formula & space group & system & method & remark & result \\
\hline
hexagonal TaN & P-62m & interstitial B (B_i) diffusion, at rest B takes a site of N and pushes that atom out, at the highest saddle for diffusion in three dimensions, B next to 1 N, host N displaced off the lattice sites & r2SCAN meta-GGA & - & q_Bader(B) -0.04 e; B Bader volume 6.9 Å^3 \\
B substituting for Zr in amorphous Zr41Si11N48 & - & mean over sites & r2SCAN meta-GGA & a learned potential made the glass & QTAIM charge of B 1.98 e; Bader atomic volume of B 3.2 Å^3; magnetic moment of the boron atom, m(B) 0 μ_B; d_min(B–X), X = any neighbouring atom 1.46 Å \\
Ti2CN & I41/amd & interstitial B, most stable site, B next to 1 N and 2 C and 1 Ti & r2SCAN meta-GGA & - & q_Bader(B) 1.38 e; B Bader volume 3.0 Å^3 \\
h-BN & - & Al_B-O_N complex, at the measured lattice, charge -1, atom: B with 2 N at 1.42 to 1.44 Å and 1 O at 1.43 Å, 1.4 Å from the defect & r2SCAN meta-GGA & - & QTAIM atomic charge of B in the ground state 2.25 e; Bader charge difference Δq of B (defective minus pristine crystal) 0.03 e \\
B atom inserted into amorphous Ta40W35Si25 & - & relaxed from the largest voids, mean over sites & r2SCAN meta-GGA & a learned potential made the glass & Bader charge of B at the saddle point of the lowest-barrier hop -1.41 e; QTAIM atomic volume of B at the saddle point of the hop with the smallest migration barrier 11.6 Å^3; magnetic moment of B at the saddle point of the jump with the lowest migration barrier 0 μ_B; NN distance of B (saddle point, lowest-barrier hop) 2.05 Å \\
B atom inserted into amorphous Hf41Si11N48 & - & relaxed from the largest voids, mean over sites & r2SCAN meta-GGA & a learned potential made the glass & Bader charge of B at the saddle point of the lowest-barrier hop -0.46 e; QTAIM atomic volume of B at the saddle point of the hop with the smallest migration barrier 13.2 Å^3; magnetic moment of B at the saddle point of the jump with the lowest migration barrier 0 μ_B; NN distance of B (saddle point, lowest-barrier hop) 1.64 Å \\
4H-SiC & P63mc & B on Si's site next to S on C's site, 4H polytype, charge +1, on the Si site with 4 C at 1.88 to 1.89 Å and the C site with 4 Si at 1.88 to 1.90 Å, atom: B with 3 C at 1.69 Å and 1 S at 2.07 Å, part of the defect & r2SCAN meta-GGA & - & QTAIM atomic charge of B in the ground state 1.74 e \\
α-cristobalite SiO2(101) with 4.9 single silanols per nm² & - & B atom (bonded to 3 I, and to O of the surface) of intact adsorbed BI3, coverage 0.61 per nm² & r²SCAN on r²SCAN+rVV10 geometries & - & atoms-in-molecules (AIM) charge on B in the ground state 1.03 e; Bader charge on core-ionised B, counting the hole's positive charge 0.06 e; screening electrons gained by the adsorbate with the core hole (Bader count, which overstates charge transfer) 0.34 \\
excess boron atom in a-Ta4N5 & - & in one cell, at the most stable site, with nearby atoms N 1.46, Ta 2.15, Ta 2.22, Ta 2.29, Ta 2.30 Å away & r2SCAN meta-GGA & a learned potential made the glass & Bader atomic charge q(B) -0.24 e; estimated partial volume per B atom 5.5 Å^3; Δr_max over all host atoms (found for Ta) 0.34 Å \\
tetragonal RuO2 & P4_2/mnm & interstitial B (B_i) diffusion, at the highest saddle for diffusion in three dimensions, B next to 4 O, host Ru displaced off the lattice sites & r2SCAN meta-GGA & run without spin, though r2SCAN would give the crystal moments & q_Bader(B) 2.34 e; B Bader volume 1.5 Å^3 \\